Calculations on Ru$_3$Pt$_3$Ga$_{10}$ [P$\bar{4}$n2, No. 118] with Meep, on r²SCAN yield a WGP ER (λ = 365 nm) of 42.1 dB and a wire-grid polarizer transmittance at 365 nm of 62 %.
With Boltzmann equation in PET-MAD, on a structure that the potential relaxed and DFT didn't, we obtain for CoIrSb$_6$ [C2/m, No. 12] (temperature: 300, grain: 50) an orientationally averaged lattice thermal conductivity κ$_{lat}$ with grain-boundary scattering (d = 50 nm, T = 300 K, ML potential, BTE) of 3.35 W m-1 K-1.
With Boltzmann equation in PET-MAD, on a structure that the potential relaxed and DFT didn't, we obtain for Cs$_2$MgBr$_2$Cl$_2$ [I4/mmm, No. 139] (temperature: 300) a relative weight of the Wigner coherence term in κ$_{lat}$ at room temperature (BTE with an ML interatomic potential) of 11.93 %, a τ$_{4ph}$⁻¹/τ$_{tot}$⁻¹ for heat-carrying phonons at room temperature (machine-learned potential, Boltzmann equation) of 12.8 %, a phonon mean free path at 50% cumulative lattice thermal conductivity at room temperature (BTE, machine-learning potential) of 9.8 nm, an a-axis lattice thermal conductivity at room temperature (BTE, machine-learned potential) of 1.29 W m-1 K-1, a BTE-calculated LTC along the b axis at room temperature using a machine-learning force field (MLFF) of 1.29 W m-1 K-1 and a lattice contribution to the c-axis thermal conductivity at room temperature from Boltzmann transport theory with a machine learning potential (MLP) of 0.46 W m-1 K-1.
Calculations on NaWN$_2$ [P6$_3$/mmc, No. 194] with rev-vdW-DF2 yield an E$_{form}$ of -0.54 eV per atom.
Calculations on Tl$_2$Cu$_2$SiTe$_4$ [Ibam, No. 72] with r²SCAN+rVV10 yield a mass per unit volume of 7.16 g cm⁻³, a signed distance to the hull of all other phases (positive above) of 41 meV per atom, an E$_{coh}$ of 3.26 eV per atom and a density of states at the Fermi energy of 0.08 per eV per atom.
With DFT-r2SCAN, we obtain for a (10$\bar{1}$0)-oriented surface of BaLa$_4$Si$_3$O$_{13}$ [P6$_3$, No. 173] an E$_{surf}$ of 1.24 J/m².
With DFT-r2SCAN, we obtain for MgHfIr$_2$ [Fm$\bar{3}$m, No. 225] a compression modulus of 203 GPa.
Calculations on SmCuO2 [R-3m] with r²SCAN+U yield an E$_{form}$ of -2.58 eV per atom.
Calculations on Ag$_3$Zn$_5$Al$_3$ [P3m1, No. 156] with DFT-r2SCAN yield a mass per unit volume of 7.09 g cm⁻³, a signed distance to the hull of all other phases (positive above) of 32 meV per atom, an E$_{coh}$ of 2.44 eV per atom and a density of states at the Fermi energy of 0.30 per eV per atom.
With DFT-HSE06, we obtain for MgZn2As2 [P-3m1] a computed smallest direct gap of 1.56 eV.
With DFT-r2SCAN, we obtain for Co2GaAs [Pmm2] an average volume per atom of 13.6 Å^3/atom.
With DFT-HSE06, we obtain for Ti$_3$GeO$_8$ [C222, No. 21] an E$_{form}$ of -2.81 eV per atom.
Calculations on Ca5In6Al9 [R-3m] with DFT-r2SCAN yield a mass per unit volume of 4.24 g cm⁻³, a signed distance to the hull of all other phases (positive above) of 162 meV per atom, an E$_{coh}$ of 3.07 eV per atom and a density of states at the Fermi energy of 0.33 per eV per atom.
Calculations on MgAlCrO$_4$ [Imma, No. 74] with r²SCAN+U yield an E$_{form}$ of -2.98 eV per atom.
With a learned potential, Reuss's bound at 300 K, on a structure that the potential relaxed and DFT didn't, we obtain for MnCoAs [F$\bar{4}$3m, No. 216] a Reuss bulk modulus at room temperature from a machine-learning interatomic potential of 116.3 GPa.
Calculations on TiSn$_3$Ge$_4$O$_{16}$ [P2, No. 3] with DFT-r2SCAN yield a G-modulus of 112 GPa and a Young's modulus E of 289 GPa.